YNi<sub>4</sub>Ga<sub>8</sub> (I4/mmm, no. 139) / DFT (r2SCAN) / interband ε2 (3 eV) 16 / interband ε2 (5 eV) 13
CaPd<sub>3</sub>B (Cmcm, no. 63) / DFT (r2SCAN) / interband ε2 (0.5 eV) 45 / interband ε2 (0.75 eV) 32 / interband ε2 (1 eV) 22 / interband ε2 (1.25 eV) 14 / interband ε2 (1.5 eV) 14 / interband ε2 (2 eV) 23
K<sub>2</sub>In<sub>3</sub>Cl<sub>8</sub> (C2/m, no. 12) / r2SCAN+rVV10 / interband ε2 (0.5 eV) 0.00 / interband ε2 (0.75 eV) 0.00 / interband ε2 (1 eV) 0.00 / interband ε2 (1.25 eV) 0.00 / interband ε2 (1.5 eV) 0.00 / interband ε2 (2 eV) 0.01
Sr3Au6Sn2Si (P-3m1) / DFT (r2SCAN) / interband ε2 (3 eV) 11 / interband ε2 (5 eV) 3.9
Ti<sub>5</sub>Ga<sub>2</sub>P<sub>2</sub> (Cmce, no. 64) / DFT (r2SCAN) / interband ε2 (3 eV) 15 / interband ε2 (5 eV) 11
Ba<sub>2</sub>Au<sub>3</sub>Al<sub>5</sub> (Ibam, no. 72) / DFT (r2SCAN) / interband ε2 (3 eV) 9.9 / interband ε2 (5 eV) 5.6
HfPtAl (P-62c, no. 190) / DFT (r2SCAN) / interband ε2 (0.5 eV) 24 / interband ε2 (0.75 eV) 21 / interband ε2 (1 eV) 25 / interband ε2 (1.25 eV) 27 / interband ε2 (1.5 eV) 28 / interband ε2 (2 eV) 26
MoAlB MAB phase / DFT (r2SCAN) / interband ε2 (3 eV) 20 / interband ε2 (5 eV) 18
Mg<sub>2</sub>Pt<sub>9</sub>Ge (P4/mmm, no. 123) / DFT (r2SCAN) / interband ε2 (3 eV) 17 / interband ε2 (5 eV) 6.4
HfTaCu<sub>2</sub>Ge<sub>4</sub> (P4mm, no. 99) / DFT (r2SCAN) / interband ε2 (0.5 eV) 20 / interband ε2 (0.75 eV) 26 / interband ε2 (1 eV) 33 / interband ε2 (1.25 eV) 37 / interband ε2 (1.5 eV) 37 / interband ε2 (2 eV) 28
Ca<sub>2</sub>Sc<sub>4</sub>As<sub>3</sub>O<sub>2</sub> (I4/mmm, no. 139) / DFT (r2SCAN) / interband ε2 (3 eV) 5.2 / interband ε2 (5 eV) 7.9
cubic Laves phase SrPd<sub>2</sub> / DFT (r2SCAN) / interband ε2 (3 eV) 9.8 / interband ε2 (5 eV) 5.5